compound & space group & theory & ΔH$_f$ [eV/atom] \\
\hline
TaRu4Al3 & Cmmm & DFT (r2SCAN) & -0.79 \\